Calculated properties

With r²SCAN, we obtain for HfNb$_3$O$_6$ in R$\bar{3}$ an electron Frohlich coupling of 3.04, a hole Frohlich coupling of 2.06, a hole polaron binding of 150 meV, a hole polaron mass of 4.2 m_e and a mean longitudinal polar phonon of 71 meV.